Simulation summary

crystal & symmetry & case & method & result \\
\hline
SrCF(010) surface & C2/m & 8.1 Å thin film & vdW-DF3-opt1 & electron affinity 1.59 eV \\
PbSi2C3 & P3m1 & Ga_{Si} (site 1 of 4), site fraction 1/12 & AM05 & theoretical widest gap near the Fermi level 0.285 eV; theoretical gap between filled and empty levels 0.000 eV \\